Simulation summary

## intermetallic RuCuAl in P-3m1
r2SCAN-L results
DOS near E<sub>F</sub> (about ±0.2 eV): 0.610 states/eV per atom

## MgZr2Pd3 in P4/mmm
HISS results
calculated band gap E<sub>g</sub>: 0.00 eV

## tin silicide SnSi<sub>3</sub> in C2/m
HSE results
calculated band gap E<sub>g</sub>: 0.58 eV

## Y6BiO12 in R-3
HSE results
lowest q = 0 optical phonon frequency ν<sub>opt</sub> (minus sign if imaginary): 71.30 cm^-1

## strontium bismuth hydride Sr<sub>2</sub>BiH<sub>2</sub> in I4/mmm
HISS results
average volume per atom: 23.3 Å^3/atom

## HgHBr in P1
DFT-LDA results
calculated smallest direct gap: 1.637 eV

## Ba<sub>4</sub>AsBiO in I4mm
HISS results
average volume per atom: 35.4 Å^3/atom

## rubidium palladium selenide Rb<sub>2</sub>PdSe<sub>2</sub> in Immm
r²SCAN results
static dielectric constant ε<sub>0</sub>: 8.9

## Pt in I4/mmm
WC results
calculated band gap E<sub>g</sub>: 0.00 eV
lab value: Pt (Fm-3m): band gap 0 eV (a metal, no gap)

## hafnium tin oxide HfSnO<sub>4</sub> in P2<sub>1</sub>/c
HSE results
calculated smallest direct gap: 4.379 eV

## rubidium sodium zinc fluoride Rb<sub>2</sub>NaZnF<sub>6</sub> in Fm-3m
r²SCAN results
lowest q = 0 optical phonon frequency ν<sub>opt</sub> (minus sign if imaginary): 93.46 cm^-1

## hafnium titanium tin oxide HfTiSnO<sub>6</sub> in P312
WC results
harmonic average of the effective mass of holes over crystal directions: 1.148 m_e
largest normal-mode wavenumber at the simulation cell's Brillouin-zone center: 705.8 cm^-1
energy of mixing ΔE<sub>mix</sub> (reference states: Ti<sub>2</sub>SnO<sub>6</sub> and Hf<sub>2</sub>SnO<sub>6</sub>, both in space group P-31m): 10.39 meV/atom

## InAlWO6 in #163
MACE-MPA-0 (machine-learned potential) results
remark: without LO-TO splitting
top zone-centre optical mode: 785 cm^-1

## SrSn2Se3 in P-3m1
GGA-PBEsol results
remark: doubtful: the gap is so narrow that the bands may be inverted
effective mass of electrons: 0.15 m_e

## SiSe in Cmc2<sub>1</sub>
DFT-LDA results
remark: doubtful: it includes the strain energy of another functional's geometry
formation energy per atom: -0.24 eV per atom

## gallium aluminum oxide Ga<sub>2</sub>Al<sub>3</sub>O<sub>8</sub> in C2/m, under biaxial strain of +1% in the (010) plane
DFT-LDA results
DOS near E<sub>F</sub> (about ±0.4 eV): 0.401 states/eV per atom

## LaAuAlSi2 in I4mm
PET-OMat-S (machine-learned potential) results
average volume per atom: 20.1 Å^3/atom

## Cd<sub>6</sub>S<sub>5</sub>Se in P3m1
PET-MAD-S 1.6 (machine-learned potential) results
elastic tensor component C<sub>44</sub>: 12.53 GPa
polycrystalline Poisson's ratio ν (Hill average): 0.384
longitudinal acoustic velocity (polycrystalline average): 3.999 km s⁻¹
polycrystalline transverse sound velocity: 1.733 km s⁻¹
Debye temperature from elastic wave velocities: 197.0 K

## intermetallic WCo<sub>3</sub>AlCu in I4/mmm
r²SCAN results
DOS near E<sub>F</sub> (about ±0.4 eV): 0.659 states/eV per atom
near-E<sub>F</sub> spin polarization: -9.73 %
highest spin moment of any atom: 1.633 μB

## ZrPdGeSi in Pmn21
vdW-DF-cx results
remark: doubtful: it includes the strain energy of another functional's geometry
formation energy per atom: -0.61 eV per atom

## barium ruthenium nitride Ba<sub>2</sub>RuN<sub>2</sub> in I4/mmm
MACE-MPA-0 (machine-learned potential) results
formation energy per atom: -0.40 eV per atom

## cesium silver telluride CsAgTe in P4/nmm
r²SCAN results
remark: doubtful
harmonic average of the effective mass of holes over crystal directions: 0.576 m_e

## Ag<sub>2</sub>ZnGeSeTe<sub>3</sub> in Cm
optB88-vdW results
average volume per atom: 30.6 Å^3/atom

## intermetallic MoWIrNi in Fmmm
MACE-MPA-0 (machine-learned potential) results
polycrystalline transverse sound velocity: 2.791 km s⁻¹
Debye temperature from elastic wave velocities: 384.6 K